{"formula": "C3Ge2Si3", "sg": "Pm", "xc": "PBEsol+D3(BJ)", "DOS near E_F (about ±0.4 eV) [states/eV per atom]": 0.176}
{"formula": "Ga2InTe3", "sg": "Cm", "case": "atomically thin sheet, 2L", "xc": "r2SCAN+rVV10", "energy of cleavage [J m-2]": 0.26}
{"formula": "Li2MnS4Sc", "sg": "P2/m", "case": "Cd substitutional on Sc (Cd(Sc)), 1-in-4 replacement", "xc": "r2SCAN+rVV10", "remark": "doubtful: it includes the strain energy of another functional's geometry", "substitutional energy [eV]": 4.81}
{"formula": "Au3Sb2", "sg": "Pbam", "case": "(010) slab, thickness t = 16.8 Å", "xc": "MVS", "remark": "doubtful", "DOS near E_F (about ±0.2 eV) [states/eV per atom]": 0.353}
{"formula": "LiNb3O12Sr4", "sg": "Im-3m", "xc": "HSE06", "density ρ [g/cm³]": 5.313, "avg. NN distance r_NN [Å]": 2.127, "unit-cell parameter a [Å]": 8.030, "average bond length from Nb to its 6 closest atoms [Å]": 1.969}
{"formula": "Cd6Se5Te", "sg": "Pmm2", "case": "neutral vacant Cd site (Va(Cd)) (site 4 of 4), 24-atom supercell, elemental reference states", "xc": "SevenNet-0+D3(BJ) (machine-learned potential)", "formation energy [eV]": 2.51}
{"formula": "AgAu2BaGa", "sg": "I-4m2", "xc": "MS0", "DOS near E_F (about ±0.4 eV) [states/eV per atom]": 0.410}
{"formula": "VMo", "sg": "Fd-3m", "case": "(110) surface, 12.9 Å film", "xc": "GGA-PBEsol", "γ_surf [J m-2]": 3.01}
{"formula": "full-Heusler Co2GaV", "case": "Ir substitutional on Co (Ir(Co)), 6.25% Ir doping", "xc": "GGA-PBEsol", "remark": "doubtful: the average over energy may be far from the value at the Fermi level itself, and can even change the other way", "DOS near E_F (about ±0.4 eV) [states/eV per atom]": 0.759}
{"formula": "C5HfTa2V2", "sg": "R3m", "case": "Si substitutional on C (Si(C)) (next to 3 Hf and 3 Ta), 1-in-20 replacement", "xc": "GGA-PBEsol", "DOS near E_F (about ±0.4 eV) [states/eV per atom]": 0.366}
{"formula": "CrFePd2Pt4", "sg": "P4/mmm", "xc": "GGA-PBEsol", "DOS near E_F (about ±0.4 eV) [states/eV per atom]": 1.214, "spin polarization near E_F [%]": 12.28, "largest on-site spin moment [μ_B]": 3.244, "formation energy referenced to the P4/mmm phases of CrFePt6 and CrFePd6 [meV/atom]": -11.87}
{"formula": "MoNi2Si3", "sg": "Pmc2_1", "case": "neutral Ni-on-Si antisite (Ni(Si)) (9-fold site), 24-atom supercell, elemental reference states", "xc": "r²SCAN", "formation energy [eV]": 2.48}